Simulation summary

Calculations on the (100) surface of Ba4Sr2Ca3 in C2/m (9.4 Å film) with HSE06 (remark: doubtful) yield an average DOS within approximately ±0.2 eV of the Fermi level of 1.295 states/eV per atom.

With r²SCAN, we obtain for the (110) surface plane of ordered Zr0.5Ti0.5Pd in #123 (8.7 Å film) an average DOS within approximately ±0.2 eV of the Fermi level of 1.001 states/eV per atom.